Computed values

With r2SCAN, we obtain for an In atom (bonded to 4 O and 1 H; to 6 O without the defect; 2.18 Å from the defect) at an O vacancy with one H 4.0 Å away (charge -1; as H on metal; the missing O was bonded to 4 In; the metals nearest to the vacant site are In at 1.7 Å, In at 1.9 Å, In at 2.0 Å, Zn at 3.7 Å and Ga at 3.8 Å) in a-In–Ga–Zn–O with cation ratio In:Ga:Zn = 4:1:1 (remark: not checked against measurements; a learned potential made the glass; metals trap two of the electrons, and in HSE06 such forms are almost never as stable as charge +1; without the cell's charged background, about 0.2 eV higher per unit of positive charge; with the core hole its sign may differ) an initial-state In 1s core-level binding energy shift relative to the In average in the defect-free film of 0.00 eV and an initial-state In 1s core-level binding energy shift relative to the same atom in the defect-free structure of 0.23 eV.

Calculations on an In atom (bonded to 4 O and 1 H; to 6 O without the defect; 2.07 Å from the defect) at an O vacancy holding two H (charge +2; as one H on metal and a hydroxyl; the missing O was bonded to 1 In, 2 Ga and 1 Zn; nearest metals Ga at 1.7 Å, Zn at 2.0 Å, In at 2.2 Å, Ga at 2.9 Å and In at 3.8 Å) in a-In–Ga–Zn–O with cation ratio In:Ga:Zn = 2:1:1 with r2SCAN (remark: not checked against measurements; a learned potential made the glass; without the cell's charged background, about 0.2 eV higher per unit of positive charge; with the core hole its sign may differ) yield an initial-state In 1s core-level binding energy shift relative to the In average in the defect-free film of 0.60 eV and an initial-state In 1s core-level binding energy shift relative to the same atom in the defect-free structure of 0.35 eV.